Calculated properties

DFT (PBEsol) run on In2B2PSb3 (P3m1, No. 156) finished: elastic stiffness constant C33 = 147.4 GPa, elastic stiffness constant C44 = 24.11 GPa, VRH Poisson's ratio = 0.315, empirically estimated Vickers hardness = 4.187 GPa, polycrystalline longitudinal elastic wave velocity v_l = 4.214 km/s, v_t (polycrystal) = 2.189 km/s
DFT (PBEsol) run on Ag2ScGe (P4/mmm) finished: elastic stiffness constant C33 = 118.4 GPa, elastic stiffness constant C44 = 37.59 GPa, directionally averaged bare plasma frequency = 5.455 eV, bare in-plane plasma frequency ω_p,ab = 5.187 eV, unscreened plasma frequency along c = 5.956 eV, orientation-averaged ρλ product = 10.76 10⁻¹⁶ Ω m²
DFT (PBEsol) run on YCu3P (I4mm) finished: elastic stiffness constant C33 = 166.9 GPa, elastic stiffness constant C44 = 64.90 GPa, directionally averaged bare plasma frequency = 5.022 eV, bare in-plane plasma frequency ω_p,ab = 4.493 eV, unscreened plasma frequency along c = 5.941 eV, orientation-averaged ρλ product = 12.50 10⁻¹⁶ Ω m²
HSE06 hybrid DFT run on Zr5NbAu2 (P-4m2, No. 115) finished: elastic stiffness constant C33 = 276.7 GPa, elastic stiffness constant C44 = 61.37 GPa, VRH Poisson's ratio = 0.273, polycrystalline longitudinal elastic wave velocity v_l = 4.914 km/s, v_t (polycrystal) = 2.748 km/s, Debye temperature (elastic) = 334.4 K
rVV10 run on HfTi2Se6 (R-3, No. 148) finished: elastic stiffness constant C33 = 42.18 GPa, elastic stiffness constant C44 = 12.17 GPa, VRH Poisson's ratio = 0.246
DFT (PBEsol) run on HfScCu (P4/nmm, No. 129) finished: elastic stiffness constant C33 = 137.7 GPa, elastic stiffness constant C44 = 52.49 GPa, directionally averaged bare plasma frequency = 3.818 eV, bare in-plane plasma frequency ω_p,ab = 4.243 eV, orientation-averaged ρλ product = 10.78 10⁻¹⁶ Ω m², ab-plane ρ × λ = 8.773 10⁻¹⁶ Ω m²
DFT (PBEsol) run on ZrTa2GaC2 (P63mc) finished: elastic stiffness constant C33 = 316.3 GPa, elastic stiffness constant C44 = 150.4 GPa, VRH Poisson's ratio = 0.231, polycrystalline longitudinal elastic wave velocity v_l = 5.897 km/s, v_t (polycrystal) = 3.490 km/s, Debye temperature (elastic) = 480.9 K
DFT (PBEsol) run on CaIrCuSi2 (I-4m2, No. 119) finished: elastic stiffness constant C33 = 210.7 GPa, elastic stiffness constant C44 = 71.52 GPa, directionally averaged bare plasma frequency = 4.997 eV, bare in-plane plasma frequency ω_p,ab = 5.139 eV, unscreened plasma frequency along c = 4.702 eV, orientation-averaged ρλ product = 12.67 10⁻¹⁶ Ω m²
DFT (PBEsol) run on TlCu4S3 (P4/mmm, No. 123) finished: elastic stiffness constant C33 = 73.78 GPa, elastic stiffness constant C44 = 18.22 GPa, VRH Poisson's ratio = 0.363, polycrystalline longitudinal elastic wave velocity v_l = 3.489 km/s, v_t (polycrystal) = 1.617 km/s, Debye temperature (elastic) = 212.0 K
BEEF-vdW run on Y2Sc2O (P4/mmm, No. 123) finished: elastic stiffness constant C33 = 142.9 GPa, elastic stiffness constant C44 = 57.17 GPa, VRH Poisson's ratio = 0.241, polycrystalline longitudinal elastic wave velocity v_l = 5.403 km/s, v_t (polycrystal) = 3.157 km/s, Debye temperature (elastic) = 372.6 K
HISS run on MoGeP (P4/nmm, No. 129) finished: elastic stiffness constant C33 = 339.3 GPa, elastic stiffness constant C44 = 55.28 GPa, VRH Poisson's ratio = 0.368
rVV10 run on TaWTi2S8 (P3m1, No. 156) finished: elastic stiffness constant C33 = 50.13 GPa, elastic stiffness constant C44 = 5.54 GPa, VRH Poisson's ratio = 0.301
HSE06 hybrid DFT run on Nb6CN2 (P-31m, No. 162) finished: elastic stiffness constant C33 = 470.8 GPa, elastic stiffness constant C44 = 147.1 GPa, VRH Poisson's ratio = 0.294, polycrystalline longitudinal elastic wave velocity v_l = 7.471 km/s, v_t (polycrystal) = 4.037 km/s, Debye temperature (elastic) = 564.6 K
DFT (PBEsol) run on MgHgO2 (P63/mmc) finished: elastic stiffness constant C33 = 414.8 GPa, elastic stiffness constant C44 = 4.60 GPa, VRH Poisson's ratio = 0.373
r2SCAN meta-GGA run on Hf8Fe3Ni (P422, No. 89) finished: elastic stiffness constant C33 = 236.4 GPa, elastic stiffness constant C44 = 35.86 GPa, VRH Poisson's ratio = 0.367, polycrystalline longitudinal elastic wave velocity v_l = 3.920 km/s, v_t (polycrystal) = 1.795 km/s, Debye temperature (elastic) = 229.9 K
DFT (PBEsol) run on Zr4TiVN6 (P3m1, No. 156) finished: elastic stiffness constant C33 = 452.3 GPa, elastic stiffness constant C44 = 201.2 GPa, VRH Poisson's ratio = 0.258, polycrystalline longitudinal elastic wave velocity v_l = 8.378 km/s, v_t (polycrystal) = 4.782 km/s, Debye temperature (elastic) = 715.5 K
DFT (PBEsol) run on Mg2Cu3Bi (R-3m) finished: elastic stiffness constant C33 = 59.74 GPa, elastic stiffness constant C44 = 25.37 GPa, VRH Poisson's ratio = 0.322, polycrystalline longitudinal elastic wave velocity v_l = 3.807 km/s, v_t (polycrystal) = 1.950 km/s, Debye temperature (elastic) = 249.5 K
HSE06 hybrid DFT run on ZrCuSn (P-6m2, No. 187) finished: elastic stiffness constant C33 = 171.8 GPa, elastic stiffness constant C44 = 75.83 GPa, frequency of the highest optical mode at Γ in the computed cell = 218.4 cm⁻¹, VRH Poisson's ratio = 0.253, polycrystalline longitudinal elastic wave velocity v_l = 5.071 km/s, v_t (polycrystal) = 2.914 km/s
DFT (PBEsol) run on Sc3ZnGa3Ge2 (P-62m) finished: elastic stiffness constant C33 = 158.2 GPa, elastic stiffness constant C44 = 49.76 GPa, VRH Poisson's ratio = 0.283, polycrystalline longitudinal elastic wave velocity v_l = 5.076 km/s, v_t (polycrystal) = 2.794 km/s, Debye temperature (elastic) = 359.2 K
DFT (PBEsol) run on SrRhP (P63/mmc, No. 194) finished: elastic stiffness constant C33 = 108.9 GPa, elastic stiffness constant C44 = 31.26 GPa, directionally averaged bare plasma frequency = 5.513 eV, bare in-plane plasma frequency ω_p,ab = 6.658 eV, unscreened plasma frequency along c = 1.586 eV, orientation-averaged ρλ product = 8.976 10⁻¹⁶ Ω m²
DFT (PBEsol) run on BaLaNi2Bi2 (P-3m1, No. 164) finished: elastic stiffness constant C33 = 70.84 GPa, elastic stiffness constant C44 = 30.69 GPa, VRH Poisson's ratio = 0.348, polycrystalline longitudinal elastic wave velocity v_l = 3.263 km/s, v_t (polycrystal) = 1.575 km/s, Debye temperature (elastic) = 177.0 K
DFT (PBEsol) run on Ca2ZnSnN (P4/mmm, No. 123) finished: elastic stiffness constant C33 = 139.9 GPa, elastic stiffness constant C44 = 59.85 GPa, directionally averaged bare plasma frequency = 3.494 eV, bare in-plane plasma frequency ω_p,ab = 2.368 eV, unscreened plasma frequency along c = 5.041 eV, orientation-averaged ρλ product = 22.70 10⁻¹⁶ Ω m²
DFT (PBEsol) run on KLiZnSe2 (I-4m2, No. 119) finished: elastic stiffness constant C33 = 46.60 GPa, elastic stiffness constant C44 = 9.13 GPa, VRH Poisson's ratio = 0.272, polycrystalline longitudinal elastic wave velocity v_l = 3.532 km/s, v_t (polycrystal) = 1.976 km/s, Debye temperature (elastic) = 231.6 K
optB88-vdW run on ZrWS3Te (P3m1, No. 156) finished: elastic stiffness constant C33 = 48.00 GPa, elastic stiffness constant C44 = 8.84 GPa, VRH Poisson's ratio = 0.286